cubic Rh3SnH [Pm-3m] / r2SCAN / absorption cross section per particle volume (C_abs/V) for a small sphere immersed in water, 400 to 700 nm: 11 μm²/μm³ / absorption cross section per particle volume (C_abs/V) for a small sphere immersed in water, 700 to 1350 nm: 3.4 μm²/μm³
tetragonal CaLaPd5Sn2 [P4/mmm] / r2SCAN / absorption cross section per particle volume (C_abs/V) for a small sphere immersed in water, 400 to 700 nm: 21 μm²/μm³ / absorption cross section per particle volume (C_abs/V) for a small sphere immersed in water, 700 to 1350 nm: 7.7 μm²/μm³